## Cd2La3YO8 (Amm2)
TASK results
computed smallest direct gap: 1.960 eV

## In3Y4BN8 (P3m1), 10 GPa
GGA-PBEsol results
computed smallest direct gap: 0.661 eV